First-principles data

According to r²SCAN, Si at the (10-12)[1-210] symmetric tilt grain boundary in hcp Ru (substituting for Ru, 2.92 solute atoms per nm²) has a minimum Si-Ru distance of 2.50 Å, a Bader-analysis charge state of the silicon solute (negative = electrons gained) of 0.52 e and a dilation normal to the GB plane relative to the clean GB of -0.08 Å.
According to r²SCAN, Si substituting for Ru at the Σ3 (111)[1-10] symmetric tilt grain boundary in CsCl-type RuAl (3.24 solute atoms per nm²) has a minimum Si-Ru distance of 2.32 Å, a minimum Si-Al distance of 2.56 Å, a Bader-analysis charge state of the silicon solute (negative = electrons gained) of -0.57 e and a dilation normal to the GB plane relative to the clean GB of 0.02 Å.